According to r2SCAN, TlCO3 [#148] has a mean electron mass of 0.82 electron masses.

At the r2SCAN+rVV10 level, AgCuGe2Te4 [#42] shows a field gradient Vzz (Ge) of 2.59 ×10²¹ V/m², a field gradient's asymmetry (Ge) of 0.01, a quadrupole coupling size (Ge) of 12.3 MHz and a highest NQR line (Ge) of 2.05 MHz.